Calculated properties

Compound & Space group & System & Theory & Remark & Result \\
\hline
GeSi2O6 & C222 & under uniaxial strain of -1.6% in the [100] direction & GGA-PBE & - & calculated smallest direct gap 4.498 eV \\
ScCo4Si & P-6m2 & (0001) in-plane biaxial strain of -2.4% & GGA-PBEsol & - & density of states within about 0.2 eV of the Fermi level 1.222 states/eV per atom; spin polarisation near the Fermi level -51.21 %; largest spin moment on one atom 1.138 μB \\
Cu2WS4 & - & sheet, +4% biaxial strain in its plane & HSE06 & - & ionization potential 6.49 eV \\
Hg4Zn4S7Se & P3m1 & - & Stillinger-Weber (force field) & without LO-TO splitting & highest zone-center phonon 448 cm-1 \\